With HSE, we obtain for Cd3ZnTe4 [P-43m] (remark: doubtful: it includes the strain energy of another functional's geometry) an energy of mixing from CdTe and ZnTe in the F-43m structure of 6.494 meV/atom.
Calculations on CdZn3Te4 [P-43m] with LDA yield an energy of mixing from CdTe and ZnTe in the F-43m structure of 10.03 meV/atom.